Simulation summary

When SrH2 (space group Fm-3m) is calculated with PBE, the lowest Γ-point phonon frequency excluding acoustic modes (imaginary reported as negative) is 593.2 1/cm, the average ε∞ is 3.594, the isotropically averaged refractive index n(λ → ∞) is 1.896 and the optical anisotropy Δn (ne − no) is 0.000.
We ran PBE on LaYAl2O6 (space group Imm2) (+1% biaxial strain in the (001) plane) and found that its strain energy Es is 2.213 meV per atom and its mean in-plane normal stress in the tension-positive convention is 3.506 GPa.
When Sr2TiSnO6 (space group P4/mmm) is calculated with LDA (remark: doubtful: it includes the strain energy of another functional's geometry), the formation energy from the elements is -3.04 eV/atom.
When Mo2CrN3 (space group P-6m2) is calculated with LDA, the average DOS within approximately ±0.2 eV of the Fermi level is 0.623 states/eV per atom.
When Ta3VO10 (space group Amm2) is calculated with PBEsol, the volume is 16.3 Å³/atom.
When FeCoB2 (space group Pmn21) ((010) plane strained biaxially by +1.5%, remaining dimensions unchanged) is calculated with MACE-MPA-0 (machine-learned potential), the strain energy Es is 6.517 meV per atom and the mean in-plane normal stress in the tension-positive convention is 8.715 GPa.
We ran PBEsol on In5GaP5Sb (space group P3m1) and found that its Hill shear modulus is 29.35 GPa, its Young's modulus E in the Hill approximation is 76.07 GPa, its stiffness matrix element C11 is 103.2 GPa, its stiffness matrix element C12 is 43.59 GPa, its stiffness matrix element C13 is 34.37 GPa and its stiffness matrix element C33 is 128.4 GPa.
When LiCa4GaAs4 (space group Cm) (+0.8% uniaxial strain along [001]) is calculated with PET-OMat-S (machine-learned potential), the volume is 24.7 Å³/atom.